{"compound": "Cr3Rh4", "space_group": "C2/m", "system": "(001) surface, 11.6 Å film", "method": "r²SCAN", "density of states within about 0.2 eV of the Fermi level [states/eV per atom]": 1.241}